Computed values

When dissociation of adsorbed cyclo[CCHCHCHCHCH] into cyclo[CCCHCHCHCH]* and H* on Ru(101̄5) is calculated with optB88-vdW//rev-vdW-DF2 (remark: the same calculation in rev-vdW-DF2 missed its lab check), the activation barrier relative to the adsorbed reactant is 0.82 eV.
When the reaction Ni(CH3N(CH2)CH2CH(CH3)O)* → Ni* + CH3N(CH2)CH2CH(CH3)O* on Ni-terminated δ-Ni2Si(100) (axes b < a < c) is calculated with optB88-vdW//rev-vdW-DF2 (remark: the same calculation in rev-vdW-DF2 missed its lab check; the barrier may be too low, as DFT didn't follow the whole path; DFT didn't follow the whole path), the activation barrier relative to the adsorbed reactant is 1.02 eV.
When the decomposition step of surface-bound cyclic CH(SiCl₃)CHCHCHCH to cyclic CH(SiCl₂)CHCHCHCH plus adsorbed Cl on Co/Si-terminated CoSi₂(110) is calculated with r²SCAN+rVV10//rev-vdW-DF2 (remark: the same calculation in rev-vdW-DF2 missed its lab check), the activation barrier relative to the adsorbed reactant is 0.80 eV and the ETS relative to the gas-phase reactant is -1.01 eV.
We ran rev-vdW-DF2 on SiBrI(ads) → SiI(ads) + Br(ads) on Si-terminated NbSi₂(101̄2) (remark: this method missed its lab check) and found that its activation barrier relative to the adsorbed reactant is 0.14 eV.